Calculated properties

substitutional Ru on the W sublattice at the (211) twin boundary in C11b WSi2, solute coverage of one atom per 0.85 nm² | r²SCAN (remark: not checked against measurements) | segregation energy from a substitutional site in bulk WSi2 (negative if bound) (most stable site): -0.74 eV
Ru-for-W substitution at the CSL interface of tetragonal WSi2(110) and TiN(111) (Ti-terminated), W replaced by a solute atom 3.4 Å from the interface, coverage one solute per 0.71 nm², 4 and 9 surface cells matched, relative rotation 0.2°, TiN strained 1.2% and 0.4% | r²SCAN (remark: not checked against measurements; an idealized interface, with no sites tried inside the TiN) | segregation energy from a substitutional site in bulk WSi2 (negative if bound): -0.38 eV
Cu occupying W sites at the coincidence-lattice interface of tetragonal WSi2(110) against Ta-terminated TaN(0001) (WC structure), area per solute 0.71 nm², supercell with 4:9 surface cells, rotation angle 0.2°, in-plane strains in TaN of 3.1% and 2.3% | GGA-PBEsol (remark: not checked against measurements; an idealized interface, with no sites tried inside the TaN) | segregation energy from a substitutional site in bulk WSi2 (negative if bound) (most stable site): -2.31 eV